Calculated properties

crystal & space group & theory & result \\
\hline
NiCuC4N4 & Cmcm & PET-OMat-S+D3(BJ) (machine-learned potential) & energy of formation 0.4 eV per atom \\
Sr2Se3 & I41md & r²SCAN & volume 28 Å³ per atom \\